First-principles data

According to GGA-PBE, GaAl$_2$B$_3$N$_6$ in Cm (remark: doubtful: it includes the strain energy of another functional's geometry) has an enthalpy of formation of -0.72 eV/atom.

According to GGA-PBE, the scandium indium oxide ScInO$_3$ in R3c has a volume of 12.7 Å³ per atom.

According to GGA-PBEsol, ordered PdGe$_{0.5}$Si$_{0.5}$ in P2$_1$ has a volume of 14.9 Å³ per atom.

At the GGA-PBEsol level, Ir$_3$Co$_5$ intermetallic in Fmm2 (-2.4% (100) biaxial strain) shows a volume of 11.6 Å³ per atom.

At the GGA-PBE level, GeSi4 in R3m (+2% uniaxial strain along [0001], other dimensions held) shows an E$_{strain}$ of 4.489 meV/atom and a longitudinal stress in uniaxial tension (+) or compression (−) of 3.434 GPa.

According to r²SCAN, the tantalum vanadium oxide TaVO$_5$ in P2$_1$/m has an electron effective mass m* of 3.15 m_e.

According to MACE-MPA-0 (machine-learned potential), Ca4SnAs in I4mm (remark: without LO-TO splitting) has a highest optical phonon frequency at Γ of 212 cm⁻¹.

At the GFN1-xTB (tight binding) level, the tin silicide SnSi$_5$ in Imm2 (at the lattice parameters of GeSi$_5$) shows a modulus of rigidity (Hill average) of 38.59 GPa and an isotropic Young's modulus in the Voigt–Reuss–Hill (VRH) scheme of 102.9 GPa.

At the GGA-PBE level, KLaHf2O6 in Pmm2 shows a computed band gap of 3.60 eV.

At the GGA-PBEsol level, a 2D form of InTe (indium(II) telluride) shows a ⟨d$_{NN}$⟩ of 2.811 Å, a vertical distance between the top and bottom atoms of 3.726 Å, a lattice parameter a of 4.290 Å, a cell parameter along the b axis of 11.30 Å and a ⟨d$_{NN}$⟩ (Te site, 3-fold coordination) of 2.862 Å.

At the DFT-LDA level, Ga$_3$NPAs in P3m1 shows a density of electronic states g(E) within roughly 0.2 eV on either side of the Fermi level of 0.084 states/eV per atom.

At the GGA-PBE level, a 2D form of ruthenium niobium sulfide RuNbS$_4$ shows a density of electronic states g(E) within roughly 0.2 eV on either side of the Fermi level of 0.323 states/eV per atom.

According to GGA-PBEsol, Al4PAs3 in Cm (on the lattice of Ga4PAs3) (remark: without LO-TO splitting) has a highest optical phonon frequency at Γ of 411 cm⁻¹.

According to GGA-PBEsol, ScZrTaV in Pmm2 (+0.75% biaxial strain in the (001) plane) has a lattice parameter a of 3.384 Å, a cell parameter along the b axis of 4.504 Å, a lattice parameter c of 4.885 Å, a theoretical density of 8.207 g/cc, a ⟨d$_{NN}$⟩ of 2.854 Å and a shortest center-to-vertex distance in the V coordination polyhedron of 2.837 Å.

At the GGA-PBEsol level, HfWCSi in R3m shows a theoretical density of 11.94 g/cc, a ⟨d$_{NN}$⟩ of 2.278 Å, a lattice parameter a of 3.191 Å, a lattice parameter c of 19.03 Å and a ⟨d$_{NN}$⟩ (W site, 3-fold coordination) of 2.134 Å.

At the PET-OMat-S (machine-learned potential) level, ilmenite nickel titanium oxide in R-3 (-1.2% (0001) biaxial strain) shows an E$_{strain}$ of 3.449 meV/atom and an average in-plane stress (tensile positive) of -4.498 GPa.